{"compound": "O vacancy near the interface of SiO2 on relaxed Si0.25Ge0.75(001)", "system": "0.0 Å from interface 1 on the amorphous SiO2 side", "method": "hybrid DFT (HSE06)", "remark": "one site in one model; one charge is only metastable; this method missed its lab check", "transition level above valence band of Si0.25Ge0.75 (0/-1) [eV]": 3.31, "transition level above valence band of Si0.25Ge0.75 (0/-2) [eV]": 2.20, "transition level above valence band of Si0.25Ge0.75 (-1/-2) [eV]": 1.09}